Calculated properties

With r²SCAN+rVV10, we obtain for P21/c HfO<sub>2</sub> with 6.25% of the cations replaced by In, charge-balanced by O vacancies at 1.56% site concentration (clamped to the polar phase's (111) plane at 0% biaxial strain, in its own lowest orientation, one quasi-random Hf30In2O63 cell) (remark: the monoclinic phase is strongly distorted) an average Bader charge per In atom of 1.99 e, an average Bader charge per Hf atom of 2.73 e and an average Bader charge per O atom of -1.36 e.
With r²SCAN+rVV10, we obtain for tetragonal (P42/nmc) ZrO<sub>2</sub> co-doped with 12.5 at.% In and 12.5 at.% Ta (cation basis) (stress-free, one quasi-random Zr24In4Ta4O64 cell) an average Bader charge per In atom of 2.03 e, an average Bader charge per Zr atom of 2.69 e, an average Bader charge per Ta atom of 3.02 e and an average Bader charge per O atom of -1.33 e.
Calculations on P21/c ZrO<sub>2</sub> with 6.25% of the cations replaced by In, charge-balanced by O vacancies at 1.56% site concentration (clamped to the polar phase's (001) plane at 0% biaxial strain, in its own lowest orientation, one quasi-random Zr30In2O63 cell) with r²SCAN+rVV10 yield an average Bader charge per In atom of 1.99 e, an average Bader charge per Zr atom of 2.68 e and an average Bader charge per O atom of -1.34 e.
Calculations on P21/c ZrO<sub>2</sub> with 6.25% of the cations replaced by In, charge-balanced by O vacancies at 1.56% site concentration (stress-free, one quasi-random Zr30In2O63 cell) with r²SCAN+rVV10 yield an average Bader charge per In atom of 2.00 e, an average Bader charge per Zr atom of 2.68 e and an average Bader charge per O atom of -1.34 e.
Calculations on antipolar orthorhombic (Pbca) HfO2 with In on 3.12% of the cation sites and Ta on 3.12% of the cation sites (stress-free, one quasi-random Hf30InTaO64 cell) with r²SCAN+rVV10 yield an average Bader charge per In atom of 2.04 e, an average Bader charge per Hf atom of 2.73 e, an average Bader charge per Ta atom of 3.04 e and an average Bader charge per O atom of -1.36 e.
Calculations on (In, Nb) co-doped monoclinic HfO<sub>2</sub> (P21/c) with 3.12% In and 3.12% Nb on the cation sites (stress-free, one quasi-random Hf30InNbO64 cell) with r²SCAN+rVV10 yield an average Bader charge per In atom of 2.04 e, an average Bader charge per Hf atom of 2.72 e, an average Bader charge per Nb atom of 2.88 e and an average Bader charge per O atom of -1.35 e.
Calculations on (In, Ta) co-doped monoclinic HfO<sub>2</sub> (P21/c) with 6.25% In and 6.25% Ta on the cation sites (stress-free, one quasi-random Hf28In2Ta2O64 cell) with r²SCAN+rVV10 yield an average Bader charge per In atom of 2.04 e, an average Bader charge per Hf atom of 2.72 e, an average Bader charge per Ta atom of 3.04 e and an average Bader charge per O atom of -1.35 e.
Calculations on t-HfO<sub>2</sub>:In (P42/nmc) with 18.8% In on the cation sublattice and 4.69% charge-compensating V_O on the O sublattice (stress-free, one quasi-random Hf26In6O61 cell) with r²SCAN+rVV10 (remark: the tetragonal cell is distorted, and is tetragonal only on average) yield an average Bader charge per In atom of 2.00 e, an average Bader charge per Hf atom of 2.73 e and an average Bader charge per O atom of -1.36 e.
With r²SCAN+rVV10, we obtain for monoclinic (P21/c) Hf0.5Zr0.5O2 with In on 6.25% of the cation sites and Ta on 6.25% of the cation sites (stress-free, one quasi-random Hf14Zr14In2Ta2O64 cell) an average Bader charge per In atom of 2.04 e, an average Bader charge per Hf atom of 2.72 e, an average Bader charge per Zr atom of 2.68 e, an average Bader charge per Ta atom of 3.04 e and an average Bader charge per O atom of -1.34 e.
With r²SCAN, we obtain for amorphous In-Mg oxide (In:Mg = 5:1) (remark: a learned potential made the glass; not checked against measurements) a mean net Bader charge of In of 1.92 e, a mean net Bader charge of Mg of 1.75 e and a mean net Bader charge of O of -1.33 e.
Calculations on amorphous indium-gallium-tin oxide with a cation ratio of In:Ga:Sn = 1:1:1 with r²SCAN (remark: a learned potential made the glass; not checked against measurements) yield a mean net Bader charge of In of 1.97 e, a mean net Bader charge of Ga of 1.96 e, a mean net Bader charge of Sn of 2.55 e and a mean net Bader charge of O of -1.30 e.
With r²SCAN, we obtain for a random zinc-blende In0.75Ga0.25P alloy an average net Bader charge of In of 0.97 e, an average net Bader charge of Ga of 0.93 e and an average net Bader charge of P of -0.96 e.
With r²SCAN, we obtain for a random zinc-blende InP0.25As0.75 alloy an average net Bader charge of In of 0.88 e, an average net Bader charge of As of -0.85 e and an average net Bader charge of P of -0.96 e.
With r²SCAN+rVV10, we obtain for polar orthorhombic (Pca21) ZrO2 with In on 6.25% of the cation sites and Nb on 6.25% of the cation sites (stress-free, one quasi-random Zr28In2Nb2O64 cell) an average Bader charge per In atom of 2.03 e, an average Bader charge per Zr atom of 2.69 e, an average Bader charge per Nb atom of 2.88 e and an average Bader charge per O atom of -1.33 e.
With r²SCAN, we obtain for amorphous In–Si mixed oxide, In:Si = 5:1 in at.% (remark: a learned potential made the glass; not checked against measurements) a mean net Bader charge of In of 1.96 e, a mean net Bader charge of Si of 3.31 e and a mean net Bader charge of O of -1.38 e.